First-principles data

With harmonic transition-state theory on rev-vdW-DF2, we obtain for the reaction Rh(EtCp)(cod)* → Rh(EtCp)* + cod* on Rh(211) precovered with 7.9 NH per nm² (1.78 nm² cell, cod: 1,5-cyclooctadiene) (remark: this method missed its lab check on clean surfaces' barriers; DFT didn't follow the whole path; may be too fast, as any rise to the separated fragments isn't counted) a log10(kf/s⁻¹) at 200 °C of -5.9, a log10(kf/s⁻¹) at 300 °C of -2.5, a log10(kf/s⁻¹) at 400 °C of -0.1 and a log10 of the reactive sticking probability at 300 °C, assuming no blocking by the layer of -12.7. Calculations on the dissociation of adsorbed N2H4 into adsorbed NH2NH and H on NH-precovered Ru(10-15) (8.9 NH per nm²) (periodic surface cell of 1.35 square nanometres) with harmonic transition-state theory on r²SCAN+rVV10//rev-vdW-DF2 (remark: the same calculation in rev-vdW-DF2 missed its lab check on clean surfaces' barriers) yield a log10(kf/s⁻¹) at 200 °C of 6.3, a log10(kf/s⁻¹) at 300 °C of 7.3, a log10(kf/s⁻¹) at 400 °C of 8.1 and a lg(k_rev/s⁻¹) at 300 °C, site-normalised, unit coverages of 5.1.